r2SCAN+rVV10 gives monoclinic Cs3AgCu2Cl8 (#12) an electron band mass of 4.70 m_0.
DFT (r2SCAN) gives tetragonal CaMgZn2Al (#119) a mean Bader atomic volume of calcium of 15.2 Å³, a mean Bader atomic volume of magnesium of 7.5 Å³, a mean Bader atomic volume of zinc of 29.0 Å³ and a mean Bader atomic volume of aluminum of 22.3 Å³.
r2SCAN+U+rVV10 predicts that triclinic CuFeIBr3 (#1) has a maximum integrated spin magnetization within an atomic sphere of 3.80 Bohr magnetons.
DFT (r2SCAN) gives orthorhombic Mg6Co2In (#71) an average Bader charge of Mg of 1.39 e, an average Bader charge of Co of -2.85 e and an average Bader charge of In of -2.65 e.
DFT (r2SCAN) predicts that tetragonal BaCuP (#109) has a mean Bader atomic volume of barium of 25.4 Å³, a mean Bader atomic volume of copper of 17.4 Å³ and a mean Bader atomic volume of phosphorus of 26.8 Å³.
DFT (r2SCAN) gives FeAu4 (I4/mmm) a 400–700 nm absorption cross section per volume of a sphere in water in the small-particle limit of 22 μm²/μm³ and a 700–1350 nm absorption cross section per volume of a sphere in water in the small-particle limit of 3.5 μm²/μm³.
r2SCAN+rVV10 predicts that monoclinic C15H17ClO (#4) has a mean Bader atomic volume of carbon of 9.5 Å³, a mean Bader atomic volume of hydrogen of 6.6 Å³, a mean Bader atomic volume of oxygen of 18.5 Å³ and a mean Bader atomic volume of chlorine of 29.7 Å³.
DFT (r2SCAN) predicts that tetragonal Fe5Ir4 (#139) has a shear modulus G of 95.5 GPa, a Young's modulus of 252 GPa, a Poisson's ratio (μ) of 0.32, a D_calc of 14.7 g/cm³, a bulk modulus B of 229 GPa and an A^U of 0.76.
r2SCAN+rVV10 gives the 119Sn Mössbauer spectrum of Ba2Rh2SnSi (P4mm) a δIS (Sn, rel. to CaSnO3 or SnO2) of 1.88 mm/s, a quadrupole splitting ΔEQ of Sn of 0.43 mm/s, a principal component of the electric field gradient at the tin site of -5.24 ×10²¹ V/m² and a (Vxx − Vyy)/Vzz at the Sn site of 0.00.
DFT (r2SCAN) gives rhombohedral Sr4Th3PuN8 (#166) a nearest-neighbour bond length d(Pu–N) of 2.44 Å, a nearest-neighbour bond length d(Th–N) of 2.48 Å and a nearest-neighbour bond length d(Sr–N) of 2.75 Å.
r2SCAN+U gives double perovskite strontium nickel molybdate (#87) an average Bader charge of Sr of 1.64 e, an average Bader charge of Ni of 1.38 e, an average Bader charge of Mo of 2.88 e and an average Bader charge of O of -1.26 e.
r2SCAN+rVV10 predicts that monoclinic Rb2Sn2(NH3) (#14) has an energy separation ΔE to the next valence band of 0.00 eV.
r2SCAN+U+rVV10 gives monoclinic Rb2AgVBr6 (#12) an average vanadium spin moment with its induced spin polarisation included of 2 Bohr magnetons.
r2SCAN+U gives triclinic SrFeIrO5 (#2) a Fe-site μ_spin magnitude (incl. SOC) of 3.65 Bohr magnetons and an Ir-site μ_spin magnitude (incl. SOC) of 0.61 Bohr magnetons.
DFT (r2SCAN) gives tetragonal Hf4CuSi (#124) an average Bader charge of Hf of 0.78 e, an average Bader charge of Cu of -1.42 e and an average Bader charge of Si of -1.69 e.
DFT (r2SCAN) predicts that trigonal Ba3Ga2SnO8 (#164) has an effective mass of conduction electrons within the a–b plane of 0.35 m_0 and an effective mass of electrons along the crystallographic c axis of 0.54 m_0.
r2SCAN+rVV10 shifted to the HSE06 gap gives rock salt lead polonide a static refractive index n(0) of 5.72, an ε_inf of 32.7, a RI at 589 nm of 3.94, a direct absorption onset at α = 1 μm⁻¹ of 0.89 eV, a calculated blueshift of the absorption onset from the bandgap of 0.25 eV and a direct absorption onset at α = 10 μm⁻¹ of 1.27 eV.
r2SCAN+rVV10 predicts that C5H7N2O3PZn (P21/c) has a principal component of the electric field gradient at the zinc site of -1.87 ×10²¹ V/m², a (Vxx − Vyy)/Vzz at the Zn site of 0.58, a Zn NQCC (absolute value) of 5.51 MHz, a highest Zn NQR frequency of 1.56 MHz, a principal component of the electric field gradient at the phosphorus site of -1.41 ×10²¹ V/m² and a (Vxx − Vyy)/Vzz at the P site of 0.95.
r2SCAN+rVV10 predicts that triclinic C13H15N3O8 (#2) has an enthalpy of formation of -0.50 eV atom⁻¹.
r2SCAN+rVV10 gives Na2BiInBr6 (R3) a mean Bader atomic volume of sodium of 9.6 Å³, a mean Bader atomic volume of bismuth of 22.6 Å³, a mean Bader atomic volume of indium of 31.3 Å³ and a mean Bader atomic volume of bromine of 41.6 Å³.
DFT (r2SCAN) gives cubic LaAu4In (#216) a real permittivity ε′ at 633 nm of -11 and an imaginary permittivity ε″ at 633 nm of 20.
DFT (r2SCAN) gives tetragonal SrTaNbIr2 (#119) an average interband contribution to Im(ε) in the 800–2500 nm range of 27.
DFT (r2SCAN) gives monoclinic Sr2Co2CP2 (#12) a shear modulus G of 50.6 GPa, a Young's modulus of 125 GPa, a Poisson's ratio (μ) of 0.23, a D_calc of 5.00 g/cm³, a bulk modulus B of 77.1 GPa and an A^U of 0.63.
r2SCAN+U predicts that KPuIrO6 (Imma) has a worst-axis ρ0λ of 131 ×10⁻¹⁶ Ω m² and a degree of spin polarization of the current of -21 %.